DFT results

Crystal, Symmetry, Method, Result
monoclinic AlMo, #8, DFT-PBEsol, volume per atom 15.0 Å^3/atom
monoclinic InZnCa, #12, DFT-r2SCAN, EPC constant λ 0.359; electronic MFP λe (T = 300 K) 9.236 nm
monoclinic AlAu₂Zn, #8, PET-OMAD-S (machine-learned potential), formation energy from the elements -0.31 eV/atom
orthorhombic AlGa₃BAs₅, #44, DFT-PBEsol, calculated minimum direct band gap 0.487 eV